Computed values

orthorhombic TaNiB [Cmcm, No. 63], pressure: 8 GPa; BEEF-vdW; cell volume per atom 10.9 Å^3/atom
monoclinic Ag<sub>2</sub>HgSiS<sub>3</sub>Te [Cm, No. 8], (010) in-plane biaxial strain of +1%; DFT-PBEsol; cell volume per atom 23.7 Å^3/atom